DFT results

The point defect Pb$_\text{Ag}$ in hcp metallic silver (space group P6$_3$/mmc) (sublattice concentration 1/36) was studied in GAM, where its near-Fermi-level density of states (DOS, window half-width ≈ 0.4 eV) equals 0.256 states/eV per atom.
The point defect v$_\text{Ni}^{0}$ in KNa$_2$NiO$_2$ (space group I4/mmm) (30-atom host supercell) was studied in r2SCAN, where its near-Fermi-level density of states (DOS, window half-width ≈ 0.4 eV) equals 0.198 states/eV per atom, its spin polarization near the Fermi level equals -99.13 %, its M$_{tot}$ per cell equals 5 Bohr magnetons and its largest atomic spin magnetic moment equals 0.953 Bohr magnetons.
Nb substituting for Ti (site 2 of 2) in Ti4GaC2As (space group P-6m2) (1 in 16) was studied in r2SCAN+SOC, where its near-Fermi-level density of states (DOS, window half-width ≈ 0.4 eV) equals 0.455 states/eV per atom.
Within r2SCAN+SOC, the point defect Si$_\text{i}^{0}$ in PtAl$_4$Si (space group R$\bar{3}$m) (24-atom host supercell) (remark: doubtful) is found to have a near-Fermi-level density of states (DOS, window half-width ≈ 0.4 eV) of 0.241 states/eV per atom.
PdAu2In4 (space group P-1) was studied in LDA, where its near-Fermi-level density of states (DOS, window half-width ≈ 0.4 eV) equals 0.333 states/eV per atom.
Within r2SCAN, the point defect Ni$_\text{Au}$ in beta-Ti$_3$Au (space group Pm$\bar{3}$n) (25% Ni doping) is found to have a near-Fermi-level density of states (DOS, window half-width ≈ 0.4 eV) of 1.065 states/eV per atom.
The point defect Bi$_\text{Pb}$ in Pb$_2$FeNbO$_6$ (space group I4/mmm) (sublattice concentration 1/6) was studied in r2SCAN (remark: not the ground state), where its near-Fermi-level density of states (DOS, window half-width ≈ 0.4 eV) equals 0.179 states/eV per atom, its spin polarization near the Fermi level equals -98.40 %, its M$_{tot}$ per cell equals 14 Bohr magnetons and its largest atomic spin magnetic moment equals 3.954 Bohr magnetons.
The point defect Ta$_\text{Zr}$ (8-fold site) in Zr$_5$NiSb$_3$ (space group P6$_3$/mcm) (sublattice concentration 1/20) was studied in LDA, where its near-Fermi-level density of states (DOS, window half-width ≈ 0.4 eV) equals 0.671 states/eV per atom.
The point defect B$_\text{O}$ in hexagonal zirconium(II) oxide (sublattice concentration 1/18) was studied in HSE12, where its near-Fermi-level density of states (DOS, window half-width ≈ 0.4 eV) equals 0.111 states/eV per atom.
Si substituting for Ge in LaAg2SnGe (space group I4mm) (1 in 5) was studied in PBEsol, where its near-Fermi-level density of states (DOS, window half-width ≈ 0.4 eV) equals 0.278 states/eV per atom.
Within r2SCAN+rVV10, NiCoCuS4 (space group Imma) is found to have a near-Fermi-level density of states (DOS, window half-width ≈ 0.4 eV) of 0.347 states/eV per atom.
Within HSE06, PtAu$_2$ (space group I4/mmm) is found to have a near-Fermi-level density of states (DOS, window half-width ≈ 0.4 eV) of 0.323 states/eV per atom.
Within N12, FeCo$_3$ (space group P$\bar{3}$m1) is found to have a near-Fermi-level density of states (DOS, window half-width ≈ 0.4 eV) of 1.310 states/eV per atom, a spin polarization near the Fermi level of -17.04 % and a largest atomic spin magnetic moment of 1.516 Bohr magnetons.
Within PBEsol, the point defect Ge$_\text{Si}$ (8-fold site) in Nb$_5$Si$_4$ (space group P6$_3$/mcm) (sublattice concentration 1/16) is found to have a near-Fermi-level density of states (DOS, window half-width ≈ 0.4 eV) of 0.544 states/eV per atom.
Within r2SCAN+D3(BJ), the point defect Va$_\text{Te}^{0}$ (site 2 of 4) in HfZr$_2$VTe$_8$ (space group P2/m) (24-atom host supercell) (remark: doubtful) is found to have a near-Fermi-level density of states (DOS, window half-width ≈ 0.4 eV) of 0.478 states/eV per atom, a spin polarization near the Fermi level of 42.27 % and a M$_{tot}$ per cell of 4.412 Bohr magnetons.
Ta$_2$W$_2$MoRu$_5$ (space group P2/m) was studied in HISS, where its near-Fermi-level density of states (DOS, window half-width ≈ 0.4 eV) equals 0.262 states/eV per atom.
SrPd$_4$Bi$_2$ (space group I4/mcm) was studied in AM05, where its near-Fermi-level density of states (DOS, window half-width ≈ 0.4 eV) equals 0.497 states/eV per atom.
The point defect As$_\text{Sn}$ (site 2 of 2) in ScRu$_4$Sn$_3$ (space group I4/mmm) (sublattice concentration 1/12) was studied in MVS, where its near-Fermi-level density of states (DOS, window half-width ≈ 0.4 eV) equals 0.226 states/eV per atom.
Within SOGGA, the point defect v$_\text{Al}^{0}$ in Zn$_3$Al (space group P4/mmm) (32-atom host supercell) is found to have a near-Fermi-level density of states (DOS, window half-width ≈ 0.4 eV) of 0.280 states/eV per atom.
The point defect v$_\text{Al}^{0}$ in Ni$_6$AlTe$_2$ (space group Cm) (36-atom host supercell) was studied in r2SCAN, where its near-Fermi-level density of states (DOS, window half-width ≈ 0.4 eV) equals 0.896 states/eV per atom.
The point defect As$_\text{Cu}^{0}$ in BaCuBiAs (space group P4/nmm) (32-atom host supercell) was studied in HSE06, where its near-Fermi-level density of states (DOS, window half-width ≈ 0.4 eV) equals 0.428 states/eV per atom.
The point defect Cd$_\text{In}$ (next to 3 Ag and 9 In) in Ag$_3$In$_4$Sn (space group P3m1) (sublattice concentration 1/16) was studied in r2SCAN+rVV10+SOC (remark: doubtful), where its near-Fermi-level density of states (DOS, window half-width ≈ 0.4 eV) equals 0.352 states/eV per atom.
Within PBEsol, Ba$_3$Fe$_2$SnO$_9$ (space group P4/mmm) is found to have a near-Fermi-level density of states (DOS, window half-width ≈ 0.4 eV) of 0.218 states/eV per atom, a spin polarization near the Fermi level of -20.65 % and a largest atomic spin magnetic moment of 2.870 Bohr magnetons.
A neutral O vacancy (site 2 of 3) in Sr2CaNbO6 (space group P21/c) (40-atom cell) was studied in PBEsol, where its near-Fermi-level density of states (DOS, window half-width ≈ 0.4 eV) equals 0.773 states/eV per atom.
Within PBEsol, L12 Fe3Pt (space group Pm-3m) is found to have a near-Fermi-level density of states (DOS, window half-width ≈ 0.4 eV) of 1.244 states/eV per atom, a spin polarization near the Fermi level of -25.97 % and a largest atomic spin magnetic moment of 2.620 Bohr magnetons. In the lab, Fe3Pt (Pm-3m) shows an ordered moment of 2.7 μB (ordered fcc, for Fe).
The point defect Nb$_\text{Hf}$ in Hf$_2$Ni$_9$As (space group P4/mmm) (sublattice concentration 1/8) was studied in PBEsol, where its near-Fermi-level density of states (DOS, window half-width ≈ 0.4 eV) equals 0.454 states/eV per atom.
A neutral La interstitial in SrLaCoH6 (space group F-43m) (36-atom cell) was studied in HSE06, where its near-Fermi-level density of states (DOS, window half-width ≈ 0.4 eV) equals 0.051 states/eV per atom, its spin polarization near the Fermi level equals 88.40 % and its largest atomic spin magnetic moment equals 1.528 Bohr magnetons.
The point defect N$_\text{i}^{0}$ in La$_2$Au$_4$Ga$_3$Si (space group P$\bar{4}$m2) (30-atom host supercell) was studied in HSE06, where its near-Fermi-level density of states (DOS, window half-width ≈ 0.4 eV) equals 0.365 states/eV per atom.
β′-Mg$_9$Si$_5$ was studied in HSEsol, where its near-Fermi-level density of states (DOS, window half-width ≈ 0.4 eV) equals 0.046 states/eV per atom.
Within r2SCAN+SOC, a neutral Si-on-Al antisite (3-fold site) in Hf2Al2Si2C5 (space group R3m) (44-atom cell) is found to have a near-Fermi-level density of states (DOS, window half-width ≈ 0.4 eV) of 0.172 states/eV per atom.
Within PBEsol, Pd6SeS (space group Amm2) is found to have a near-Fermi-level density of states (DOS, window half-width ≈ 0.4 eV) of 0.566 states/eV per atom.
The point defect Zr$_\text{Ti}$ in TiNb$_5$ (space group C2/m) (sublattice concentration 1/4) was studied in r2SCAN, where its near-Fermi-level density of states (DOS, window half-width ≈ 0.4 eV) equals 1.395 states/eV per atom.